Simulation summary

Formula  Symmetry  Case  Functional  Remark  Result
rock-salt PbSe  Fm-3m  interstitial W  r2SCAN+rVV10  the spin is unsure; a lower state may be missing  N$_{unpaired}$ (q = +4) 2; N$_{unpaired}$ (q = +3) 3; W site-projected magnetic moment inside the PAW augmentation sphere, defect charge +4 1.48 μB; W site-projected magnetic moment inside the PAW augmentation sphere, defect charge +3 1.90 μB
hydroxylated α-Al$_2$O$_3$ (0001) facet with bridge-bonded OH at a surface concentration of 15.3/nm²  -  Ta atom (bonded to 5 O, and to O of the surface) of intact adsorbed Ta(OEt)5, adsorbed at an areal density of 0.73/nm²  HSE06 ΔSCF on r2SCAN+rVV10 geometries  not checked against measurements; less sure for a transition metal in a compound  core-level Ta 4f7/2 binding-energy shift (relative to Ta bonded to 5 O in gaseous Ta(OEt)5) -0.54 eV
single Co impurity in phosphosilicate glass at 1 P : 8 Si  -  in charge state +2, E$_F$ = (E$_{VBM}$ + E$_{CBM}$)/2, averaged over the most favourable site per cell  r2SCAN  not checked against measurements; the glass is a bond-switching model  E$_{sol}$ (ref. bulk Co) 3.01 eV; formation energy with μ_Co set to the energy of an isolated Co atom -1.62 eV
a-Ga-Zn-O (cation ratio Ga:Zn = 1:2)  -  H atom (neighbours Ga at 1.68 Å (which has 3 O), Zn at 1.75 Å (3 O); nearest O at 2.79 and 2.98 Å) at an O vacancy holding one H (charge +1; as H on metal; the missing O was bonded to 1 Ga and 2 Zn; nearest metals Ga at 1.8 Å, Zn at 1.9 Å, Zn at 2.6 Å, Zn at 3.4 Å and Ga at 3.4 Å)  r2SCAN  such values missed their lab check, which had only other elements; a learned potential made the glass  ²H quadrupolar coupling constant (C_Q) 0.070 MHz; η$_Q$ 0.27
polar Pca2_1 Hf$_{0.5}$Zr$_{0.5}$O$_2$(001) slab between the (110) faces of two tungsten electrodes shorted together  -  8 cation planes thick, ordered alloy, bcc W strained to fit the film, single domain, polarization counted from cubic fluorite, with Si in place of all the outermost cations at its top interface, polarized away from the top interface  TASK on r2SCAN+rVV10 geometries  not checked against measurements; an interface reacted  change in electron barrier height at the top interface relative to the stoichiometric interface 0.30 eV
a-In-Zn-O (cation ratio In:Zn = 1:5)  -  Zn atom (bonded to 4 O; 2.90 Å from the defect) at interstitial H (charge -1; as a hydroxyl; nearest metals Zn at 2.3 Å, Zn at 2.3 Å, Zn at 2.6 Å, In at 2.6 Å and In at 2.6 Å)  r2SCAN  not checked against measurements; a learned potential made the glass; metals trap two of the electrons, and in HSE06 such forms are almost never as stable as charge +1; without the cell's charged background, about 0.2 eV higher per unit of positive charge; with the core hole its sign may differ  initial-state Zn 1s core-level shift (CLS) from the mean Zn binding energy in the defect-free film 0.19 eV; initial-state chemical shift of the Zn 1s XPS binding energy from the same atom's defect-free value 0.22 eV
the reaction SiH3CH3* → CH3* + SiH3* on Si-terminated CoSi2(111) precovered with 1.3 iPr-amd per nm²  -  1.49 nm² cell, iPr-amd: N,N'-diisopropylacetamidinate  harmonic transition-state theory on RPBE//rev-vdW-DF2  the reactant is unbound in this method, so this means little  decadic logarithm of the forward rate coefficient in s⁻¹ at 200 °C -19.3; decadic logarithm of the forward rate coefficient in s⁻¹ at 300 °C -14.2; decadic logarithm of the forward rate coefficient in s⁻¹ at 400 °C -10.5
CH$_2$CH$_2$OH adsorbed on the (111) surface of iridium precovered with 1.9 hfac per nm²  -  1.61 nm² cell, hfac: hexafluoroacetylacetonate  RPBE//rev-vdW-DF2  the same calculation in rev-vdW-DF2 missed its lab check on clean surfaces; the clean surface's cell may differ in width  adsorption energy penalty vs. the clean surface (positive = weaker binding) 0.88 eV
4H-SiC  -  B-for-C substitution paired with a P-for-C substitution, 4H, q = 0, sites: C (4 Si at 1.89 Å) and C (4 Si at 1.88–1.90 Å)  r2SCAN  -  Bader partial charge q on one silicon atom lying 1.3 Å from the defect center 2.49 e; average net Bader charge of 2 silicon atoms at a distance of 2.5 Å from the defect centre 2.56 e; average net Bader charge of 2 silicon atoms at a distance of 2.6 Å from the defect centre 2.68 e; Bader partial charge q on one silicon atom lying 3.3 Å from the defect center 2.57 e; Bader partial charge q on one carbon atom lying 3.5 Å from the defect center -2.74 e; Bader partial charge q on one silicon atom lying 3.5 Å from the defect center 2.66 e
NbSi$_2$ (niobium silicide)  P6$_2$22  Sn interstitial  r2SCAN  not checked against measurements; it pushes an atom of Si off its site  dissolution energy of Sn, referenced to bulk Sn 4.41 eV
cubic GaAs  -  Pd-for-Ga substitution, charge 0, spin 3/2, about Td symmetry, nucleus: Pd with 4 As at 2.45 to 2.46 Å, part of the defect and with the most spin  HSE06  the ground state is unsure  site spin magnetisation (Voronoi-cell integration) 0.883 electrons; integrated s spin density inside the atomic PAW sphere -0.003 electrons; p-orbital spin population in the atom's PAW sphere 0.059 electrons; d-orbital spin population in the atom's PAW sphere 0.628 electrons
amorphous In-Zn oxide (In:Zn = 1:1)  -  In atom (bonded to 6 O; 3.60 Å from the defect) at an O vacancy (charge 0; the missing O was bonded to 2 In and 2 Zn; nearest metals In at 1.7 Å, In at 2.0 Å, Zn at 2.1 Å, Zn at 2.5 Å and In at 3.6 Å)  HSE06 on r2SCAN geometries  such values missed their lab check, which had only other elements; a learned potential made the glass  C_Q(¹¹⁵In) -212 MHz
rutile TiO2 with 1 Y for Ti and 1 interstitial Li in 16 formula units  -  lowest arrangement found, stress-free, space group P1  DD-PBE0 on r2SCAN+rVV10 geometries  not checked against measurements; the rutile cell can't hold a distortion that may lower it  calculated E$_{gap}$ 3.28 eV
amorphous In-Ga-Zn oxide (In:Ga:Zn = 5:1:3)  -  O atom (bonded to 2 In and 2 Zn; 3.07 Å from the defect) at interstitial H (charge +1; as a hydroxyl; nearest metals In at 2.5 Å, In at 2.6 Å, Zn at 2.6 Å, In at 2.7 Å and Zn at 2.7 Å)  HSE06 on r2SCAN geometries  such values missed their lab check; a learned potential made the glass  C_Q(¹⁷O) -2.44 MHz
beta-Ga$_2$O$_3$  -  Ca-for-Ga substitution paired with a Zr-for-Ga substitution, Ga site (6 × O, 1.94–2.07 Å), q = 0  r2SCAN  such values missed their lab check, which had only other elements  initial-state Ga 2p core-level binding energy shift relative to the pristine crystal for an atom 4.1 Å from the defect center -0.14 eV; initial-state Ga 2p core-level binding energy shift relative to the pristine crystal for an atom 4.2 Å from the defect center 0.10 eV; initial-state Ga 2p core-level binding energy shift relative to the pristine crystal for an atom 4.6 Å from the defect center -0.23 eV; initial-state Ga 2p core-level binding energy shift relative to the pristine crystal for an atom 4.7 Å from the defect center 0.15 eV
amorphous InGaZnO$_4$ generated with a cooling rate of 3 K/ps  -  O atom (bonded to 1 In, 1 Ga and 2 Zn; 3.06 Å from the defect) at interstitial H (charge +1; as a hydroxyl; nearest metals Ga at 2.5 Å, In at 2.7 Å, Ga at 2.9 Å, In at 3.1 Å and Zn at 3.1 Å)  r2SCAN  not checked against measurements; a learned potential made the glass; without the cell's charged background, about 0.2 eV higher per unit of positive charge; with the core hole its sign may differ  initial-state O 1s core-level shift (CLS) from the mean O binding energy in the defect-free film 0.16 eV; initial-state chemical shift of the O 1s XPS binding energy from the same atom's defect-free value 0.00 eV
wurtzite AlN  P63mc  Ir on Al's site, charge -1, 3 unpaired electrons, no free-carrier scattering, 1e20 defects/cm³, averaged over directions  PBEsol (partly with r2SCAN force constants) + T-matrix and Boltzmann transport  the same calculation in r2SCAN missed its lab check on dopants that give free carriers; the defect's scattering is probably a little low; leaves out scattering by the defect's spin or reorientation  LTC at 300 K with the defect modelled solely by changes in interatomic force constants 143 W m-1 K-1
H-terminated Si(111) (one H per surface Si) after addition of 3.5 HCl per nm²  -  recoil ejection of H from the surface, H bonded to 1 surface Si atom and 0.20 Å lower than the highest atom, initial velocity along the outward normal, 1.15 nm² supercell, T = 0 K  r2SCAN  this method missed its lab check on differences between elements' cohesive energies  single-point removal energy of neutral H with no geometry optimization 3.83 eV
cubic diamond (C)  -  S at a substitutional site paired with a C interstitial, charge +1, spin 1/2, about C1 symmetry, nucleus: C with 4 C at 1.49 to 1.56 Å, 2.22 Å from the atom with the most spin  r2SCAN on HSE06 geometries  in a test radical the isotropic part was over 25% off the all-electron value  ¹³C Fermi contact term a 36.4 MHz; axial component b of the carbon-13 hyperfine tensor (A∥ = a + 2b) 3.62 MHz
MgO (magnesium oxide)  Fm$\bar{3}$m  N-for-O substitution paired with the H interstitial, charge +1, Cs but nearly C3v symmetry, local vibrational mode: the highest of 3, mainly a stretch of N-H  r2SCAN  -  ν$_{harm}$ 3310 cm⁻¹; harmonic vibrational frequency of the deuterated defect (H → D) 2421 cm⁻¹; harmonic vibrational frequency with the defect's ¹⁴N replaced by ¹⁵N 3303 cm⁻¹
amorphous SiO$_2$ surface carrying 4.1 × 10¹⁴ OH/cm²  -  band of the O-H stretch of hydrogen-bonded OH bonded to Si (the higher in wavenumber of 2 such; one mode per cell) at the reacting site after the step (O)2Hf(NEtMe)2* + H2O → (O)2Hf(NEtMe)(OH)* + HNEtMe (earlier: Hf(NEtMe)4 binds at O-H and loses NEtMe as HNEtMe, then the grafted group loses NEtMe as HNEtMe to another O-H), lateral cell size 1.5 nm²  rev-vdW-DF2  such values missed their lab check in r2SCAN+rVV10; one small patch, and a learned potential made the glass; the product may have lower forms  ν̃_harm 3343 cm⁻¹
A-type La$_2$O$_3$  -  F-for-O substitution paired with an O vacancy defect, charge -1, spin 1, on the O site with 6 La at a mean 2.73 Å and the O site with 4 La at a mean 2.39 Å, about Cs symmetry, nucleus: La with 6 O at 2.41 to 3.04 Å, with the most spin  HSE06  hardly checked against measurements for such a metal; the orbital term is left out, and may be large; the isotropic part lacks core polarization  eigenvalue of the ¹³⁹La hyperfine interaction tensor with the smallest absolute value 139 MHz; intermediate-magnitude principal value of the ¹³⁹La hyperfine tensor 146 MHz; eigenvalue of the ¹³⁹La hyperfine interaction tensor with the largest absolute value 162 MHz
m-HfO$_2$  -  S-for-O substitution paired with the H interstitial, ground-state configuration in each charge state  HSE06  not checked against measurements  variation in defect formation energy with Fermi level at the top of the valence band, charge state +1, isotropic volume change of -1.5% 83 meV; variation in defect formation energy with Fermi level at the top of the valence band, charge state +1, isotropic volume change of +1.5% -122 meV; formation energy at -2% (001) biaxial strain relative to the unstrained crystal, charge state +1, Fermi level at the valence band maximum 599 meV; formation energy at +2% (001) biaxial strain relative to the unstrained crystal, charge state +1, Fermi level at the valence band maximum -577 meV; formation energy relative to the unstrained crystal at -1% strain under [100] uniaxial stress, charge +1, Fermi energy at the valence band edge -6 meV; formation energy relative to the unstrained crystal at +1% strain under [100] uniaxial stress, charge +1, Fermi energy at the valence band edge -6 meV
wurtzite GaN  P6$_3$mc  Si-for-Ga substitution paired with a Zn-for-Ga substitution, charge 0, C1 symmetry, local vibrational mode: the 3rd highest of 8, mainly a stretch of N-Si  RPBE at r2SCAN's lattice  may lie within the host's longitudinal optical band  ν$_{harm}$ 764 cm⁻¹
short-circuited capacitor of tetragonal P4mm PbTiO$_3$(001) with Ni-terminated NiAl(001) electrodes  -  16 cation planes, TiO$_2$/PbO terminated (bottom/top), CsCl-type NiAl electrodes strained to the film, abrupt monodomain model  r2SCAN+rVV10  not checked against measurements  minor principal strain imposed on the electrode to fit the film (positive in tension) -4.0 %; maximum in-plane principal strain applied to the electrode to match the film (positive for tension) -4.0 %
the aqueous cleavage of the Mo-O bond of MoO2(OH)-OMoO2OH (a cluster model of MoO3) by acid hydrolysis with H3O⁺  -  2 further explicit waters, etchant at 1 mol/L, hydrolysis  PBE0-D3(BJ)/SMD//B3LYP-D4  this method missed its lab check; the metal has fewer neighbors than in many solids, so may react far more easily than its film; the metal may hold too few waters; ωB97M-V's barriers on metals are below measured ones; forms with a further bridge, which can be much lower, were left out  maximum Gibbs energy rise from the reactants or any minimum to a later transition state at 25 °C 63.6 kJ mol⁻¹; log10 of the Eyring rate constant per bond (s⁻¹) at 25 °C and 1 M etchant 1.7
4-layer GaS slab in the AbbA/CaaC/AccA/CaaC stacking order  -  stacking sequence read from the bottom up, capital letters denote anions  LDA  not checked against measurements  ΔV (electrostatic potential averaged over atomic sites, layer 2 − layer 1, counted from the bottom) 30.1 mV; ΔV (electrostatic potential averaged over atomic sites, layer 3 − layer 2, counted from the bottom) 0.3 mV; ΔV (electrostatic potential averaged over atomic sites, layer 4 − layer 3, counted from the bottom) -6.2 mV
excess Ru atom in non-crystalline As$_2$Se$_3$  -  in charge state +3, E$_F$ = (E$_{VBM}$ + E$_{CBM}$)/2, averaged over the most favourable site per cell  r2SCAN+rVV10 on r2SCAN geometries  not checked against measurements; a learned potential made the glass; charge or spin leaves the guest in some cells; the guest binds to a flaw of the glass in some cells  E$_{sol}$ (ref. bulk Ru) 1.81 eV; formation energy with μ_Ru set to the energy of an isolated Ru atom -4.86 eV
unsupported (110) nanosheet of 4 cation layers taken from the Pbcn polymorph of GeO$_2$ (isostructural with α-PbO$_2$)  -  indices for (a, b, c) = (4.3, 5.3, 4.8) Å, 2 H$_2$O(ads) per 33 Å² on each side  LDA on r2SCAN+rVV10 geometries  not checked against measurements; sensitive to the arrangement of H  unsigned vacuum potential jump ΔV$_{vac}$ between opposite faces 0.00 eV
amorphous In-Ga-Zn oxide (In:Ga:Zn = 2:3:1)  -  In atom (bonded to 4 O; to 5 O without the defect; 2.25 Å from the defect) at an O vacancy (charge +2; the missing O was bonded to 4 In; nearest metals In at 2.0 Å, In at 2.3 Å, In at 2.3 Å, In at 2.4 Å and Ga at 3.8 Å)  LAK on r2SCAN geometries  such values missed their lab check, which had only other elements; a learned potential made the glass; includes a lasting rearrangement of the glass  C_Q(¹¹⁵In) -261 MHz
aqueous conversion of [In(C5H7O2)2(H2O)2]⁺ (octahedral, singlet, ligand bound by 4 carbonyl O) to [In(C5H7O2)2(H2O)3]⁺ (capped trigonal prismatic, singlet, ligand bound by 4 carbonyl O)  -  balanced by liquid water; ligand, in any protonation state: acetylacetonate  r2SCAN-D4/SMD//B3LYP-D4 with no outer waters  not checked against measurements  ΔG⦵ at 25 °C 16.3 kJ mol⁻¹
Al(CH$_3$)$_2$Cl* dissociation to Al(CH$_3$)$_2$* and Cl* on the Al/Sc-terminated Al$_3$Sc(111) surface at a preadsorbed N(CH$_3$)$_2$ coverage of 4.3 nm⁻²  -  simulation cell of 1.16 nm² in the surface plane  harmonic transition-state theory on optB88-vdW//rev-vdW-DF2  the same calculation in rev-vdW-DF2 missed its lab check on clean surfaces' barriers; the barrier may be far too high, as the path may not begin at the reactant's lowest pose; the surface itself rearranges; the layer rearranges into a higher form than its reference, and a lower one may exist; a lower path, on which other bonds change too, may exist; any barrier to entering the layer is left out; may be too fast, as any rise to the separated fragments isn't counted  log10 γ (reaction probability per gas-phase collision with the surface, no blocking by the layer, 300 °C) -7.1